First-principles data

orthorhombic Al₂PdZr (Pnma, no. 62) by r2SCAN -> Drude plasma frequency 1.54 eV, vF,rms 3.19 ×10⁵ m/s, product of electrical resistivity ρ and carrier mean free path λ 70.2 ×10⁻¹⁶ Ω m², ħω_p,min 1.25 eV, Drude plasma energy (maximum over directions) 1.79 eV, electrical resistivity times electron mean free path (ρ·λ) for transport along the best axis 53.4 ×10⁻¹⁶ Ω m²
tetragonal GaHfRu₂ (P4/mmm, no. 123) by r2SCAN -> Drude plasma frequency 4.79 eV, vF,rms 5.42 ×10⁵ m/s, product of electrical resistivity ρ and carrier mean free path λ 12.6 ×10⁻¹⁶ Ω m², ħω_p,min 4.45 eV, Drude plasma energy (maximum over directions) 4.95 eV, electrical resistivity times electron mean free path (ρ·λ) for transport along the best axis 12.1 ×10⁻¹⁶ Ω m²
SrFe2P2 (I4/mmm) by r2SCAN -> Drude plasma frequency 1.20 eV, vF,rms 2.57 ×10⁵ m/s, product of electrical resistivity ρ and carrier mean free path λ 101 ×10⁻¹⁶ Ω m², ħω_p,min 1.09 eV, Drude plasma energy (maximum over directions) 1.39 eV, electrical resistivity times electron mean free path (ρ·λ) for transport along the best axis 99.0 ×10⁻¹⁶ Ω m²
cubic GaSrF₆ (Fm3̄m, no. 225) by r2SCAN -> Drude plasma frequency 0.87 eV, vF,rms 0.60 ×10⁵ m/s, product of electrical resistivity ρ and carrier mean free path λ 40.9 ×10⁻¹⁶ Ω m², transport spin polarization Pt -100 %
monoclinic Pt₃Rh₄Ni₂ (C2/m, no. 12) by r2SCAN -> Drude plasma frequency 5.13 eV, vF,rms 3.48 ×10⁵ m/s, product of electrical resistivity ρ and carrier mean free path λ 7.28 ×10⁻¹⁶ Ω m², ħω_p,min 4.45 eV, Drude plasma energy (maximum over directions) 5.49 eV, electrical resistivity times electron mean free path (ρ·λ) for transport along the best axis 6.50 ×10⁻¹⁶ Ω m²
Au3Sn2Sb (C2/c) by r2SCAN -> Drude plasma frequency 4.37 eV, vF,rms 7.11 ×10⁵ m/s, product of electrical resistivity ρ and carrier mean free path λ 19.4 ×10⁻¹⁶ Ω m², ħω_p,min 3.61 eV, Drude plasma energy (maximum over directions) 4.94 eV, electrical resistivity times electron mean free path (ρ·λ) for transport along the best axis 16.0 ×10⁻¹⁶ Ω m²
tetragonal Zn₅Ni₂ (P4/mbm, no. 127) by r2SCAN -> Drude plasma frequency 6.47 eV, vF,rms 7.61 ×10⁵ m/s, product of electrical resistivity ρ and carrier mean free path λ 9.57 ×10⁻¹⁶ Ω m², ħω_p,min 5.55 eV, Drude plasma energy (maximum over directions) 6.88 eV, electrical resistivity times electron mean free path (ρ·λ) for transport along the best axis 8.70 ×10⁻¹⁶ Ω m²
trigonal Ga₂Mo₃TiC₂ (P3m1, no. 156) by r2SCAN -> Drude plasma frequency 4.11 eV, vF,rms 4.47 ×10⁵ m/s, product of electrical resistivity ρ and carrier mean free path λ 13.8 ×10⁻¹⁶ Ω m², ħω_p,min 1.44 eV, Drude plasma energy (maximum over directions) 4.93 eV, electrical resistivity times electron mean free path (ρ·λ) for transport along the best axis 9.73 ×10⁻¹⁶ Ω m²